DFT results

Cd₂In₃AlO₈ [R3̄m, rhombohedral], lead substitutional on indium (PbIn), substituted fraction x = 1/6
functional: r2SCAN meta-GGA
calculated widest gap near the Fermi level: 1.115 eV
calculated gap between filled and empty levels: 0.000 eV

Ta₃Mo₂Rh [P4/mmm, tetragonal]
functional: MGGAC
density of states within about 0.2 eV of the Fermi level: 0.603 states/eV per atom

BaSr4O5 [C2/m], (010) surface, 3.7 Å film
functional: r2SCAN meta-GGA
electron affinity: 1.0 eV

LiLa₂FeO₆ [R3̄, rhombohedral], chromium substitutional on lithium (CrLi), substituted fraction x = 1/4
functional: DFT (PBEsol)
remark: not the ground state
net spin moment of the cell: 12.92 μB
largest spin moment on one atom: 2.091 μB

ordered Cd₀.₅Hg₀.₅Te, (001) surface slab, thickness ≈ 12 Å, indices referred to the ordered cell, S substituted for the outermost Te
functional: TASK
ionization energy: 4.9 eV

W₂MoTe₆ [P3m1, trigonal], neutral molybdenum-on-tungsten antisite defect (MoW) (site 1 of 2), cell size N_atoms = 36
functional: HSE06 hybrid DFT
calculated widest gap near the Fermi level: 1.238 eV
calculated gap between filled and empty levels: 1.238 eV

monoclinic gallium sesquisulfide [Cc, monoclinic], iodine substitutional on sulfur (IS) (site 2 of 3), substituted fraction x = 1/18
functional: DFT (PBEsol)
substitution energy: 1.4 eV

Sc₃Pt₃CuGe₂ [P31m, trigonal], yttrium substitutional on scandium (YSc), substituted fraction x = 1/9
functional: r²SCAN+SOC
density of states within about 0.4 eV of the Fermi level: 0.479 states/eV per atom

YScInN₃ [Pmmn, orthorhombic], (010) surface plane, thickness t = 11.8 Å
functional: HSE06 hybrid DFT
electron affinity: 2.1 eV

Ga₃AlN₂P₂ [R3m, rhombohedral], (112̄0) surface plane, thickness t = 5.3 Å
functional: DFT-LDA
electron affinity: 4.8 eV

CaPtZn3 [Cmcm], (110) surface, 20.5 Å film
functional: PET-OMAD-S (machine-learned potential)
surface energy: 1.0 J/m2

In6HgTe4 [P-1], (110) surface, 4.0 Å film
functional: HSE12
calculated band gap: 1.0 eV

Cd5HgSbSe5 [R3], close pair
functional: PET-OMat-S (machine-learned potential)
interaction energy of the pair (negative for attraction): -0.450 eV

U₂Pt₂Sn [P4/mbm, tetragonal]
functional: HSE06 hybrid DFT
density of states within about 0.4 eV of the Fermi level: 0.459 states/eV per atom
spin polarisation near the Fermi level: 8.19 %
largest spin moment on one atom: 2.005 μB

auricupride (AuCu₃), lutetium substitutional on gold (LuAu), substituted fraction x = 1/8
functional: r2SCAN meta-GGA
density of states within about 0.4 eV of the Fermi level: 0.297 states/eV per atom

Ba₂ZrTiO₆ [P4mm, tetragonal], neutral vacancy on the barium sublattice (VBa), 30-site supercell, all Δμ = 0 relative to the elemental phases
functional: MACE-MPA-0 (machine-learned potential)
defect formation energy: 8.1 eV

Y₄RhAl [F4̄3m, cubic], thallium substitutional on aluminum (TlAl), substituted fraction x = 1/4
functional: HSE06 hybrid DFT
substitution energy: -0.1 eV

ordered TaW₀.₅Mo₀.₅ [P4/mmm, tetragonal], (110) surface plane, thickness t = 6.8 Å
functional: r2SCAN meta-GGA
work function: 4.8 eV

Nb₂Sn₃ [Cmce, orthorhombic], (001) surface plane, thickness t = 14.2 Å
functional: rev-vdW-DF2
work function: 4.5 eV

Mg₂Cd₃Se₂Te₃ [I4̄m2, tetragonal]
functional: PET-OMat-S+D3(BJ) (machine-learned potential)
shear modulus (Hill average): 11.94 GPa
Young's modulus (Hill average): 32.71 GPa
elastic constant C11: 62.71 GPa
elastic constant C12: 25.83 GPa
elastic constant C13: 37.09 GPa
elastic constant C33: 51.72 GPa

Na3LiWO5 [P-1], (100) surface, 10.4 Å film
functional: HSE06 hybrid DFT
surface energy: 0.9 J/m2

BaSrCa₄P₂Sb₂ [I4mm, tetragonal]
functional: AM05
remark: doubtful
hole mass (harmonic mean over directions): 2.093 m_e

ordered Sn₀.₄Si₀.₆ [I4̄m2, tetragonal], boron substitutional on silicon (BSi) (site 1 of 3), 8.33% B-doped
functional: r2SCAN meta-GGA
lattice constant a: 4.080 Å
lattice constant c: 29.58 Å
mean distance from the doped site to its 4 nearest neighbours: 2.227 Å
change in volume per atom: -4.062 %

Cu₄In₃AlSe₈ [P1, triclinic], zinc substitutional on indium (ZnIn) (site 1 of 3), substituted fraction x = 1/6
functional: DFT (PBEsol)
substitution energy: 0.0 eV

Ti₂VSi₃ [Amm2, orthorhombic]
functional: DFT-LDA
density of states within about 0.4 eV of the Fermi level: 0.703 states/eV per atom

Mg₂LaSnGe, (100) surface slab, t ≈ 9 Å, outermost Mg atoms replaced with Cd
functional: DFT (PBEsol)
mean distance to the nearest neighbour: 2.803 Å
height between the outermost atoms: 7.777 Å
distance from a replaced site to the nearest atom of the rest of the film: 2.659 Å

Ru2Al3 [I4/mmm], Nb substituting for Ru, 1 in 10
functional: r2SCAN meta-GGA
substitution energy: 1.8 eV

NiAgRuCu₂Al₅ [Cm, monoclinic]
functional: r2SCAN meta-GGA
energy of formation: -0.3 eV/atom

Na2HgF4 [C2/m]
functional: r2SCAN meta-GGA
calculated smallest direct gap: 3.203 eV

Ag₂GeSTe₂ [Cm, monoclinic], zinc substitutional on silver (ZnAg), substituted fraction x = 1/12
functional: optPBE-vdW
remark: doubtful: it includes the strain energy of another functional's geometry
substitution energy: -0.9 eV

NiCr2TiO6 [R3], Bi substituting for Ti, 1 in 4
functional: DFT (PBEsol)
substitution energy: 6.8 eV

Li₂UTe₃ [C2/m, monoclinic]
functional: DFT (PBEsol)
volume: 27 Å³/atom